the aqueous cleavage of the Si-B bond of SiH2(OH)-BH3⁻ (a cluster model of boron-doped silicon) by acid hydrolysis with H3O⁺ (3 further explicit waters, etchant at 1 mol/L, direct path with no adduct) was studied in r²SCAN-D4/SMD//B3LYP-D4 (remark: this method missed its lab check; probably too high, as the hydronium must stay beside the bond), where its effective activation Gibbs energy at 25 °C (maximum rise above the lowest preceding minimum, reactants included) equals 59.5 kJ mol⁻¹ and its log10 of the per-bond transition state theory rate in s⁻¹ at 25 °C in 1 M etchant equals 2.4.

Ga on Zr's site next to N on O's site in monoclinic ZrO2 (space group P21/c) (charge +1, spin 1/2, on the O site with 3 Zr at a mean 2.09 Å, about C1 symmetry, nucleus: Zr with 6 O at 2.03 to 2.30 Å and 1 N at 2.23 Å, 2.23 Å from the atom with the most spin) was studied in DD-PBE0 on HSE06 geometries (remark: this charge is never the stable one), where its quadrupole interaction constant eQV_zz/h for zirconium-91 equals -53.0 MHz and its Voronoi spin population of the atom equals -0.010 electrons.

a substrate-free MoS2 monolayer with sulfur vacancies on 1/16 of its top-face S sites and adsorbed SiF4 (coverage 0.72 per nm², intact) was studied in ωB97M-V//r²SCAN+rVV10 (remark: not checked against measurements), where its adsorption energy E_ads (negative = exothermic) equals -0.28 eV.

The 12 O atoms (those within 4 Å of the defect) at an O vacancy holding one H (charge -1; as H on metal; the missing O was bonded to 2 In and 2 Zn; nearest metals Zn at 1.7 Å, In at 2.2 Å, Zn at 2.3 Å, In at 2.6 Å and Zn at 3.7 Å) in amorphous In-Ga-Zn oxide (In:Ga:Zn = 3:1:1) was studied in DFT-r2SCAN (remark: not checked against measurements; a learned potential made the glass; it may ionize in a larger cell; metals trap two of the electrons, and in HSE06 such forms are almost never as stable as charge +1; without the cell's charged background, about 0.2 eV higher per unit of positive charge), where its mean initial-state ΔEB(O 1s) relative to the same atoms with no defect equals -0.20 eV.

Within DFT-HSE06, a V_O–2H complex near the interface of SiO2 on the polar Al0.25Ga0.75N faces (1.0 Å into the amorphous SiO2 from interface 1, the metal face, (0001), of Al0.25Ga0.75N against SiO2) (remark: one site in one model; the passivant doesn't stay bonded at the defect; includes a wider rearrangement of the stack; this method missed its lab check) is found to have a trap energy ET − EV for the +4/+2 transition, with respect to the Al0.25Ga0.75N valence band of 1.30 eV.

Within HSE06 on r²SCAN geometries, an O atom (bonded to 3 Ga; 2.46 Å from the defect) at interstitial H (charge -1; as a hydroxyl; nearest metals Ga at 2.4 Å, Ga at 2.6 Å, Ga at 2.8 Å, Ga at 2.9 Å and Ga at 3.1 Å) in gallium zinc oxide (amorphous, 2 Ga per 1 Zn) (remark: such values missed their lab check; a learned potential made the glass; metals trap two of the electrons) is found to have a ¹⁷O C_Q of 4.33 MHz.

Within r²SCAN+rVV10, a single Si atom on pristine freestanding graphene (remark: bonds of the sheet break open; the atom probably desorbs more easily than it passes; assumes that the spin changes freely) is found to have a ΔE_ZPE for permeation through the sheet, starting from the adsorption site of 0.03 eV.

Within DD-PBE0, interstitial H in amorphous In-Ga-Mg oxide (In:Ga:Mg = 1:1:1) (154-atom sample no. 4, Fermi level at the conduction band minimum, against ½H2) (remark: a learned potential made the glass; the activation energy is too high, to judge by measurements on In-Ga-Zn oxides) is found to have a formation plus migration energy for long-range diffusion, from the lowest-energy site, charge state +1 of 1.10 eV.

An O atom (bonded to 1 In and 3 Zn at 1.97 to 2.10 Å) in indium zinc oxide (amorphous, 1 In per 5 Zn) (defect-free, quenched sample 6) was studied in r²SCAN with semicore states (remark: such values missed their lab check; a learned potential made the glass), where its ¹⁷O C_Q equals 2.57 MHz.

A Cl atom (bonded to 3 Ru of the surface) of the adsorbed product of the step SiCl4 → SiCl3* + Cl* on clean Ru(0001) surface (coverage 0.99 per nm²) was studied in RPBE ΔSCF on r²SCAN+rVV10 geometries (remark: not checked against measurements; the product may have lower forms), where its Cl 2p3/2 binding energy shift relative to Cl bonded to Si in gas-phase SiCl4 (work function of the adsorbate-free surface added) equals -2.81 eV.

Within HSE06 on r²SCAN geometries, an O atom (bonded to 4 In; 3.44 Å from the defect) at an O vacancy holding one H (charge -1; as H on metal; the missing O was bonded to 3 In; nearest metals In at 1.9 Å, In at 2.0 Å, In at 2.7 Å, Zn at 3.0 Å and Zn at 3.1 Å) in amorphous In-Zn oxide (In:Zn = 2:1) (remark: such values missed their lab check; a learned potential made the glass; it may ionize in a larger cell; metals trap two of the electrons, and in HSE06 such forms are almost never as stable as charge +1) is found to have a ¹⁷O C_Q of -1.69 MHz.

Within BEEF-vdW on rescaled rev-vdW-DF2 geometries, Pd-doped stepped Rh(211) (one dopant atom on the Rh site 0.7 Å below the surface) (remark: the same calculation in rev-vdW-DF2 missed its lab check on pure metals) is found to have a formation energy of substitutional Pd on the Rh site (referenced to the elemental solids) of -0.09 eV and an energy of the impurity at this site relative to the same kind of site 4.5 Å deep (negative means more stable here) of -0.41 eV.